Simulation summary

| crystal | symmetry | case | theory | result |
|---|---|---|---|---|
| Au1 Sb1 Te2 | Cmmm | - | r2SCAN | density of states within about 0.4 eV of the Fermi level 0.452 states/eV per atom |
| Ag2GeTe3 | Cmc21 | (110) surface, 19.8 Å film | PET-OMat-S+D3(BJ) (machine-learned potential) | surface energy 0.37 J/m2 |
| (100)-oriented intermetallic Nb₆VPt surface | I4/mmm | 4.6 Å thick film | PBEsol | surface energy 2.37 J/m2 |
| Zr3GeSi | Cmmm | - | PBEsol | volume 18.6 Å³/atom |
| Al1 P1 S1 Zn1 | R3m | - | HSE06 | lattice constant a 3.856 Å; lattice constant c 18.83 Å; density 3.192 g/cm³; mean distance to the nearest neighbour 2.328 Å; shortest distance between two atoms 2.306 Å |
| indium aluminum antimonide InAl₂Sb₃ | Cc | (010) surface plane, 20.0 Å thick film | HSE06 | ionization potential 5.09 eV |
| zinc molybdenum oxide Zn₃Mo₂O₉ | P2₁/m | - | SOGGA11 | formation energy -1.60 eV/atom |
| (111)-oriented Br6 Po1 Rb2 surface | Fm3̄m | 6.2 Å thick film | PBEsol | ionization potential 6.43 eV |